PET-OMAD-S (machine-learned potential) predicts that cubic Hf2TaZr in Fm-3m has a formation energy of 0.14 eV/atom.